MACE-MPA-0 (machine-learned potential) gives BaAuInAs₂ (space group P3m1) (+3% [0001] uniaxial strain) a lowest ω_opt(Γ) (< 0 if imaginary) of 42.72 cm^-1.